{"compound": "Ga2IrRhY", "space_group": "I-4m2", "method": "r²SCAN", "quadrupole coupling size (Ga) [MHz]": 11.2, "highest NQR line (Ga) [MHz]": 5.86}
{"compound": "SnCrLaCaO6", "space_group": "Pc", "method": "r2SCAN+U", "quadrupole coupling size (La) [MHz]": 61.1, "highest NQR line (La) [MHz]": 12.9, "field gradient Vzz (Cr) [×10²¹ V/m²]": 0.20, "field gradient's asymmetry (Cr)": 0.57, "quadrupole coupling size (Cr) [MHz]": 0.725, "highest NQR line (Cr) [MHz]": 0.382}
{"compound": "Sn2CuMgLa", "space_group": "I-4m2", "method": "r²SCAN", "quadrupole coupling size (Mg) [MHz]": 3.42, "highest NQR line (Mg) [MHz]": 1.03, "field gradient Vzz (Cu) [×10²¹ V/m²]": -0.65, "field gradient's asymmetry (Cu)": 0.00, "quadrupole coupling size (Cu) [MHz]": 3.48, "highest NQR line (Cu) [MHz]": 1.74}
{"compound": "Ni2BaSb2", "space_group": "C2/m", "method": "r²SCAN", "quadrupole coupling size (Ni) [MHz]": 6.04, "highest NQR line (Ni) [MHz]": 3.33, "field gradient Vzz (Sb) [×10²¹ V/m²]": 22.3, "field gradient's asymmetry (Sb)": 0.33, "quadrupole coupling size (Sb) [MHz]": 293, "highest NQR line (Sb) [MHz]": 86.2}